Simulation summary

individual Pb atom on a free-standing 1H-WS$_2$ monolayer in which O occupies one S site of the upper S plane, at the transition state for passing through by r²SCAN+rVV10 => out-of-plane position relative to the sheet centre plane -0.03 Å, Pb Bader charge 0.79 e, Pb magnetic moment (Hirshfeld) 0.00 Bohr magnetons, net magnetic moment (spin) 0.0 Bohr magnetons, minimum Pb–O separation 2.09 Å, minimum Pb–S separation 2.44 Å
one Re atom on free-standing monolayer 1T-PtSe2 with one Pt vacancy, where it lands from below by r²SCAN+rVV10 (remark: this method missed its lab check) => out-of-plane position relative to the sheet centre plane 0.32 Å
one V atom on a substrate-free 1T-HfSe$_2$ single layer with an isolated Se vacancy in the upper atomic plane of Se, where it lands from above by r²SCAN+rVV10 (remark: this method missed its lab check) => out-of-plane position relative to the sheet centre plane 2.04 Å
one V atom on a substrate-free 1T-PtS$_2$ single layer with an isolated S vacancy in the upper atomic plane of S, where it lands from above by r²SCAN+rVV10 (remark: this method missed its lab check) => out-of-plane position relative to the sheet centre plane 1.16 Å
individual Re atom on a free-standing 1H-WS$_2$ monolayer in which O occupies one S site of the upper S plane, where it lands from above by r²SCAN+rVV10 (remark: this method missed its lab check) => out-of-plane position relative to the sheet centre plane 2.14 Å